First-principles data

Q: What does DFT (PBEsol) give for a neutral As vacancy (site 2 of 4) in In3As2Sb (P3m1) (36-atom cell, from the pure elements)?
A: The defect formation energy is 2.41 eV.

Q: What does DFT (PBE) give for a neutral Ta vacancy defect (site 2 of 3) in trigonal ZrTa5C6 (P-3m1) (36-atom supercell, referenced to the pure elements) (remark: doubtful)?
A: The defect formation energy is 4.13 eV.

Task: estimate the DFT-LDA result for a neutral P vacancy (site 3 of 3) in In4Ga2P3As3 (Cm) (36-atom cell, from the pure elements) (remark: doubtful: it includes the strain energy of another functional's geometry).
Answer: defect formation energy 2.52 eV

Q: What does DFT (PBEsol) give for neutral antisite Al on the In sublattice in monoclinic ordered In0.25Al0.75N (Pm) (32-atom supercell, referenced to the pure elements) (remark: doubtful: it includes the strain energy of another functional's geometry)?
A: The defect formation energy is -3.13 eV.

Task: estimate the DFT (PBEsol) result for a neutral Ge vacancy defect (site 2 of 3) in trigonal SnGe3Si8 (P3m1) (36-atom supercell, referenced to the pure elements).
Answer: defect formation energy 3.05 eV

Task: estimate the DFT (PBE) result for a neutral Co vacancy defect in a sheet of CoCrS2Br2 (36-atom supercell, referenced to the pure elements).
Answer: defect formation energy 1.78 eV

Q: What does PBE+D3 give for a neutral N vacancy defect (next to 2 Ge and 1 Si) in rhombohedral ordered Ge1.5Si1.5N4 (R3) (28-atom supercell, referenced to the pure elements) (remark: doubtful: it includes the strain energy of another functional's geometry)?
A: The defect formation energy is 3.14 eV.

Q: What does r2SCAN meta-GGA give for a neutral Cl vacancy defect in hexagonal PbHCl (P63/mmc) (24-atom supercell, referenced to the pure elements) (remark: doubtful: it includes the strain energy of another functional's geometry)?
A: The defect formation energy is 3.37 eV.

Task: estimate the DFT (PBE) result for a neutral Si-on-W antisite in W2MoSi6 (Fmmm) (27-atom cell, from the pure elements) (remark: doubtful: it includes the strain energy of another functional's geometry).
Answer: defect formation energy 4.59 eV

Task: estimate the SevenNet-l3i5 (machine-learned potential) result for a neutral Co-on-V antisite in VCoSi (F-43m) (24-atom cell, from the pure elements).
Answer: defect formation energy 1.14 eV

Task: estimate the r2SCAN meta-GGA result for a neutral Cr vacancy defect in tetragonal CaCrF4 (I4/mcm) (24-atom supercell, referenced to the pure elements) (remark: doubtful).
Answer: defect formation energy 2.31 eV

Q: What does DFT (PBE) give for a neutral Y vacancy defect (site 1 of 2) in monoclinic YSc2AlN4 (P2) (32-atom supercell, referenced to the pure elements)?
A: The defect formation energy is 8.05 eV.

When Au (fcc, Fm-3m) is measured, the vacancy formation energy is 0.94 eV (dilatometry and X-ray lattice expansion).
Q: What does revPBE+D3(BJ) give for a neutral single vacancy in face-centered cubic gold (27-atom supercell, referenced to the pure elements) (remark: doubtful: it includes the strain energy of another functional's geometry)?
A: The defect formation energy is 0.93 eV.

Q: What does DFT (PBE) give for neutral antisite Pt on the Co sublattice in rhombohedral PtCoO2 (R-3m) (28-atom supercell, referenced to the pure elements)?
A: The defect formation energy is 3.23 eV.

Q: What does r2SCAN meta-GGA give for a neutral S vacancy defect (site 3 of 3) in monoclinic Hf2Sn2S3Se5 (Pm) (24-atom supercell, referenced to the pure elements) (remark: doubtful: it includes the strain energy of another functional's geometry)?
A: The defect formation energy is 1.74 eV.

Task: estimate the PET-OMat-S (machine-learned potential) result for neutral antisite Sn on the Bi sublattice in rhombohedral SnBiSbTe4 (R3m) (28-atom supercell, referenced to the pure elements) (remark: doubtful: it includes the strain energy of another functional's geometry).
Answer: defect formation energy -0.14 eV